Computed values

According to r²SCAN on r²SCAN+rVV10 geometries, a surface Ti atom (bonded to H and 8 Si, and to C and Al of the adsorbate; 0.1 Å above the adsorbate-free surface's top heavy atom) beside intact adsorbed AlMe2(OiPr) on clean (001) face of TiSi2 in the C54 structure (adsorption density 0.64 nm⁻²) (remark: the thin slab distorts; the surface is metastable, as it has a lower form; a bond of the surface opens) has an initial-state Bader charge of Ti (no core hole) of 1.29 e and a Bader atomic charge q(Ti) in the core-hole final state, hole charge counted of 0.90 e.
At the r²SCAN on r²SCAN+rVV10 geometries level, a surface Ti atom (bonded to 6 N; 3.4 Å below the surface's top heavy atom; one of 12 alike) of TiN(111), with a full layer of O in the places of the next N (remark: an idealized termination) shows an initial-state Bader charge of Ti (no core hole) of 1.79 e and a Bader atomic charge q(Ti) in the core-hole final state, hole charge counted of 1.42 e.
According to r²SCAN on r²SCAN+rVV10 geometries, a surface Ti atom (bonded to 6 O; 1.4 Å below the adsorbate-free surface's top heavy atom) beside the adsorbed product of the step O-Ti(OiPr)3* + H2O → O-Ti(OH)(OiPr)2* + iPrOH (earlier: Ti(OiPr)4 binds at O-H and loses OiPr as iPrOH) on hydroxylated anatase TiO2(001) at a terminal OH coverage of 4.7 nm⁻² (adsorption density 0.78 nm⁻²) (remark: the real surface's full reconstruction is left out; the product may have lower forms) has an initial-state Bader charge of Ti (no core hole) of 2.29 e and a Bader atomic charge q(Ti) in the core-hole final state, hole charge counted of 2.10 e.
According to r²SCAN, a Ti atom (bonded to 1 F at 1.98 Å and 5 N at 1.99 to 2.13 Å; bonded to the added F; 0.4 Å into the electrode from the electrode's outer plane) at F on O's site (1.6 Å into the monoclinic HfO2(010) from the electrode's outer plane) in a stack of (010)-oriented monoclinic HfO2 between two (001)-oriented TiN electrodes with O added at an areal density of 7.5 nm⁻² (remark: one small model of the interface) has a ground-state atoms-in-molecules (AIM) charge on Ti of 2.02 e.